{"formula": "InGaZnO4 (amorphous)", "case": "O atom (bonded to 2 In, 1 Ga and 1 Zn at 1.89 to 2.25 Å), defect-free, quenched sample 4", "xc": "r2SCAN with semicore states", "remark": "such values missed their lab check; a learned potential made the glass", "electric quadrupole coupling constant C_Q of the O-17 nucleus [MHz]": 2.59}